Calculated properties

compound & symmetry & system & functional & remark & result \\
\hline
monoclinic HfO2 & P21/c & C on O's site next to Sn on Hf's site, in its lowest form at each charge & DFT-r2SCAN & not checked against measurements & charge-state transition level (4+/2+) referenced to the VBM 1.73 eV; rate of change with pressure of E$_T$ − E$_V$ for the (+4/+2) level -18 meV/GPa; pressure coefficient of the (+4/+2) transition level relative to the conduction band, as depth below the CBM 23 meV/GPa \\
HfZrO4 & Cmmm & Li on Zr's site & r2SCAN with HSE06 band edges & the host's gap may be too narrow; the carriers probably lie mostly on the host's atoms & charge-state transition level (2+/1+) referenced to the VBM 0.89 eV; charge-state transition level (2+/1+) under the CBM 4.41 eV \\
wurtzite aluminum nitride & No. 186 & substitutional O on the N site adjacent to the H interstitial (O$_\text{N}$–H$_\text{i}$), overall spin moment 0 μB when the defect charge is +2, 1 μB when it is +1, metastable arrangement when it is +2 & DD-r2SCAN & one charge is never the lowest (negative U); the pair isn't bound at some charges & charge-state transition level (2+/1+) referenced to the VBM 3.82 eV; charge-state transition level (2+/1+) under the CBM 2.83 eV \\